PBEsol run on (101)-oriented alpha-cristobalite SiO₂ with 4.9 Q3 Si-OH surface sites per nm², band of the O-H stretch of weakly hydrogen-bonded OH bonded to Si (one mode per cell) at the reacting site before the step O-Ru(C5H5)* + H2O + H2O → O-Ru(OH)* + CpH + H2O (earlier: RuCp2 binds at O-H and loses Cp as CpH), 1.6 nm² cell (remark: not checked against measurements) finished: absolute IR intensity A per cell (E-field perpendicular to the surface) = 8.2 km/mol